{"compound": "NdH2I", "space_group": "R-3m", "method": "r²SCAN+rVV10 shifted to the HSE06 gap", "n(0)": 2.39, "optical dielectric constant": 5.72, "refractive index at a wavelength of 589 nm": 2.58, "Δn (long-wavelength limit)": 0.084, "optical birefringence at 589 nm": 0.176, "photon energy at which the direct absorption coefficient reaches 1 μm⁻¹ [eV]": 2.66}
{"compound": "ScTiNiIr", "space_group": "F4̄3m", "method": "r²SCAN", "ε″ (interband, 0.5 eV)": 87, "ε″ (interband, 0.75 eV)": 61, "ε″ (interband, 1 eV)": 49, "ε″ (interband, 1.25 eV)": 29, "ε″ (interband, 1.5 eV)": 19, "ε″ (interband, 2 eV)": 14}
{"compound": "Ni₂PtNpO₈", "space_group": "Cmmm", "method": "r²SCAN+U", "density of states at the Fermi level with spin-orbit coupling [per eV per atom]": 0.42}
{"compound": "LaPdZn₃", "space_group": "Cmcm", "method": "r²SCAN", "σ_abs/V for a small spherical nanoparticle in water at λ = 400–700 nm [μm²/μm³]": 23, "σ_abs/V for a small spherical nanoparticle in water at λ = 700–1350 nm [μm²/μm³]": 4.1}
{"compound": "NiPtO3", "space_group": "R-3", "method": "HSE", "maximum magnitude of the atomic-sphere moment μ(Ni) [μB]": 1.69}
{"compound": "ordered Au₇Sn₀.₅Ge₀.₅", "space_group": "Amm2", "method": "r²SCAN", "mean atoms-in-molecules (AIM) charge on Au [e]": -0.08, "mean atoms-in-molecules (AIM) charge on Sn [e]": 0.80, "mean atoms-in-molecules (AIM) charge on Ge [e]": 0.34}
{"compound": "AgMn₂Te₄", "space_group": "Fd3̄m", "method": "r²SCAN+rVV10", "nearest-neighbour bond length d(Ag–Te) [Å]": 2.71, "nearest-neighbour bond length d(Mn–Te) [Å]": 2.76}
{"compound": "Sc₆Si₂AsSe₃", "space_group": "C2/m", "method": "r²SCAN", "elastic stiffness C11 [GPa]": 179, "elastic stiffness C12 [GPa]": 34.9, "elastic stiffness C13 [GPa]": 36.6, "elastic stiffness C22 [GPa]": 151, "elastic stiffness C23 [GPa]": 63.0, "elastic stiffness C33 [GPa]": 151}